{"compound": "La2RhGa", "space_group": "P4/mmm, #123", "method": "r²SCAN", "in-plane ρλ product [10⁻¹⁶ Ω m²]": 14.16, "out-of-plane (c-axis) ρλ product [10⁻¹⁶ Ω m²]": 10.10}
{"compound": "SnGe", "space_group": "Cm, #8", "method": "optB86b-vdW", "average volume per atom [A^3/atom]": 28.1}
{"compound": "NbGaF6", "space_group": "P312", "system": "+1.6% biaxial strain in the (0001) plane", "method": "r²SCAN", "remark": "doubtful: it relaxed to a cell whose proportions differ from the given one's by over 8%; without LO-TO splitting", "highest phonon wavenumber at q = 0 (without LO–TO splitting) [cm-1]": 660}
{"compound": "Hf4RhAg", "space_group": "P4/mmm, #123", "method": "r²SCAN", "ρph(300 K) in the ab plane [μΩ-cm]": 16.76, "c-axis electron-phonon resistivity at 300 K [μΩ-cm]": 52.46, "electron-phonon interaction constant lambda": 0.255, "electronic MFP λe (T = 300 K) [nm]": 8.395}